First-principles data

At the DFT (LDA) level, a thin film exposing the (0001) face of Co3Ti (≈8 Å thick, Ti → Mn substitution at the outermost Ti sites) shows an E_vac − E_F of 5.1 eV. According to HSE03, an In_Sb center in VZr6Sb2 (P31m) (1 of 6 replaced) has a D(E) averaged from about 0.4 eV below to about 0.4 eV above E_F of 0.708 states/eV per atom. According to hybrid DFT (HSE06), an O_i^0 center in Pb2AlLiO6 (R3) (vs. pure elements, 40 atoms/cell) (remark: doubtful: it includes the strain energy of another functional's geometry) has a ΔE_f of 2.1 eV. At the r2SCAN+rVV10 level, a thin film exposing the (11-20) face of TiTaSi2 (≈7-Å-thick layer, film plane {110} in the underlying cubic frame, outermost Si exchanged for Ge) shows a D(E) averaged from about 0.2 eV below to about 0.2 eV above E_F of 0.591 states/eV per atom, a spin polarization around the Fermi energy of 19.95 % and a largest atomic spin magnetic moment of 0.554 μB. At the DFT-PBEsol level, Bi2AsS (R-3m) (remark: without LO-TO splitting) shows a maximum zone-center phonon frequency (no LO-TO splitting) of 174 cm-1. At the DFT (r2SCAN) level, the (010) surface of IrCo5Al6 (Cmmm) (6.1 Å film) shows an E_vac − E_F of 4.9 eV. At the DFT-PBEsol level, V3TiO8 (C222) shows a mean atomic volume of 11 Å^3/atom. According to vdW-DF3-opt2, SrAuAs (P-6m2) has a D(E) averaged from about 0.4 eV below to about 0.4 eV above E_F of 0.175 states/eV per atom. At the r2SCAN+rVV10 level, W2SrO6 (C2/m) shows a ΔE_f of -2.6 eV atom⁻¹. According to DFT-PBEsol, RhScAs (Pnma) has a mean atomic volume of 16 Å^3/atom. According to HSE06+D3(BJ), Ta4C2SeS3 (Pm) has a calculated band-gap energy of 0.0 eV. At the DFT-PBEsol level, a Cd_Mn center (site 2 of 2) in Al4CuMn3 (P4/mmm) (1 of 12 replaced) shows a substitution energy E_sub of 1.5 eV. According to DFT-PBEsol, a Lu_Ti center (11-fold site) in SnTi2 (P63/mmc) (1 of 24 replaced) has a D(E) averaged from about 0.4 eV below to about 0.4 eV above E_F of 0.943 states/eV per atom. According to DFT (r2SCAN), a Zn_In center (site 6 of 7) in In7P5Sb2 (Cm) (1 of 21 replaced) (remark: doubtful) has a total spin magnetic moment of the cell of 0.110 μB and a largest atomic spin magnetic moment of 0.017 μB. At the hybrid DFT (HSE06) level, an In_i^0 center in In4Rh (P2/m) (30-atom cell, In-rich growth conditions) (remark: doubtful: it includes the strain energy of another functional's geometry) shows a ΔE_f of 0.6 eV. At the MGGAC level, a Si_As center in Al3InAs2Sb2 (Cmm2) (with 25% silicon) shows a calculated maximum gap around the Fermi energy of 1.304 eV and a calculated electronic gap between occupied and empty levels of 0.000 eV.